Simulation summary

Na3Sm2(BO3)3 [Ima2] by GGA-PBEsol => piezoelectric coefficient e33 along the direction of its maximum 1.38 C m⁻², maximum longitudinal piezoelectric strain coefficient 21.1 pC/N, maximum longitudinal piezoelectric voltage coefficient 96.5 mV m/N, largest shear piezoelectric strain constant 52.6 pC/N, hydrostatic charge constant (dh) 2.2 pC/N, largest squared coupling factor of the longitudinal thickness mode 6.7 %
CsNbMoO6 [P41] by r²SCAN => piezoelectric coefficient e33 along the direction of its maximum 2.83 C m⁻², maximum longitudinal piezoelectric strain coefficient 30.2 pC/N, maximum longitudinal piezoelectric voltage coefficient 126.8 mV m/N, largest shear piezoelectric strain constant 49.9 pC/N, hydrostatic charge constant (dh) 23.8 pC/N, largest squared coupling factor of the longitudinal thickness mode 33.4 %
Na2MgSiS4 [Pc] by GGA-PBEsol => piezoelectric coefficient e33 along the direction of its maximum 0.66 C m⁻², largest squared coupling factor of the longitudinal thickness mode 14.3 %, max. thickness-shear k² 32.2 %, largest thin-film transverse piezoelectric coefficient e31,f 0.96 C m⁻², maximum piezoelectric energy-harvesting FOM (e31,f)²/(ε_0ε_r) 12.1 GPa
Cd1 Cs1 O12 S3 Sb1 [#173] by GGA-PBEsol => piezoelectric coefficient e33 along the direction of its maximum 0.45 C m⁻², hydrostatic charge constant (dh) 13.3 pC/N, largest squared coupling factor of the longitudinal thickness mode 8.6 %, minimum principal converse piezoelectric coefficient d with the field along the polar axis 1.5 pC/N
LaTiTaO6 [P212121] by r²SCAN => piezoelectric coefficient e33 along the direction of its maximum 0.21 C m⁻², maximum longitudinal piezoelectric strain coefficient 1.2 pC/N, maximum longitudinal piezoelectric voltage coefficient 2.6 mV m/N, largest shear piezoelectric strain constant 5.3 pC/N, hydrostatic charge constant (dh) 0.0 pC/N, largest squared coupling factor of the longitudinal thickness mode 0.0 %
Al2O3 [Pna21] by r²SCAN => piezoelectric coefficient e33 along the direction of its maximum 0.96 C m⁻², maximum longitudinal piezoelectric strain coefficient 3.3 pC/N, maximum longitudinal piezoelectric voltage coefficient 31.4 mV m/N, largest shear piezoelectric strain constant 4.1 pC/N, hydrostatic charge constant (dh) 1.1 pC/N, largest squared coupling factor of the longitudinal thickness mode 2.3 %
In(SH)S [Pmn21] by GGA-PBEsol => piezoelectric coefficient e33 along the direction of its maximum 1.30 C m⁻², maximum longitudinal piezoelectric strain coefficient 50.1 pC/N, maximum longitudinal piezoelectric voltage coefficient 204.4 mV m/N, largest shear piezoelectric strain constant 123.1 pC/N, largest squared coupling factor of the longitudinal thickness mode 16.8 %, minimum principal converse piezoelectric coefficient d with the field along the polar axis -48.4 pC/N
B1 Ba1 H5 [#186] by r²SCAN => piezoelectric coefficient e33 along the direction of its maximum 0.63 C m⁻², maximum longitudinal piezoelectric strain coefficient 38.6 pC/N, maximum longitudinal piezoelectric voltage coefficient 370.2 mV m/N, largest shear piezoelectric strain constant 36.5 pC/N, hydrostatic charge constant (dh) 19.5 pC/N, largest squared coupling factor of the longitudinal thickness mode 15.6 %
SnPO3F (tin(II) monofluorophosphate) [#1] by GGA-PBEsol => piezoelectric coefficient e33 along the direction of its maximum 0.98 C m⁻², hydrostatic charge constant (dh) 43.7 pC/N, largest squared coupling factor of the longitudinal thickness mode 36.5 %, largest thin-film transverse piezoelectric coefficient e31,f 0.39 C m⁻², maximum piezoelectric energy-harvesting FOM (e31,f)²/(ε_0ε_r) 1.9 GPa